Si1 Sr1, (100)-oriented film, ≈9 Å thick, Sr → Zr substitution at the outermost Sr sites / LDA / DOS near EF (about ±0.2 eV): 1.255 states/eV per atom
B2 Fe1 Ni1 (space group I4̄m2) / PBE / DOS near EF (about ±0.2 eV): 0.593 states/eV per atom / near-EF spin polarization: -36.73 % / max. atomic spin moment ms: 1.099 Bohr magnetons